First-principles data

When ordered Cd0.5Zn0.5Te (P3m1) (under uniaxial strain of +0.8% in the [1-100] direction) is calculated with bond-order (force field), the E_strained − E_unstrained is 0.365 meV/atom and the σ (uniaxial, tension positive) is 0.445 GPa.

We ran EAM (force field) on AlCu7Ag8 (P3m1) (under uniaxial strain of -0.75% in the [11-20] direction) and found that its E_strained − E_unstrained is 0.255 meV/atom and its σ (uniaxial, tension positive) is -0.730 GPa.

When PbTi2C MAX phase (-0.75% (0001) biaxial strain) is calculated with PET-OMAD-S (machine-learned potential), the E_strained − E_unstrained is 1.584 meV/atom and the average in-plane stress (tensile positive) is -2.220 GPa.

When alpha-cristobalite silica (P41212) ([110]–[001] shear strain: +0.75%) is calculated with PBEsol, the E_strained − E_unstrained is 0.184 meV/atom and the shear stress component is 0.529 GPa.

When GeSi2O6 (C222) (under uniaxial strain of +2% in the [010] direction) is calculated with PBEsol, the E_strained − E_unstrained is 1.493 meV/atom and the σ (uniaxial, tension positive) is 1.724 GPa.

We ran LDA on NaNCO (R3m) (under uniaxial strain of +1.6% in the [0001] direction) and found that its E_strained − E_unstrained is 0.928 meV/atom and its σ (uniaxial, tension positive) is 1.498 GPa.

We ran SCAN on lead(IV) sulfide (PbS2) (I4/mcm) (+1% (100) biaxial strain) and found that its E_strained − E_unstrained is 0.985 meV/atom and its average in-plane stress (tensile positive) is 0.678 GPa.

We ran rigid-ion Morse (force field) on NiO (Fm-3m) (-1% biaxial strain in the (110) plane) and found that its E_strained − E_unstrained is 2.270 meV/atom and its average in-plane stress (tensile positive) is -4.013 GPa.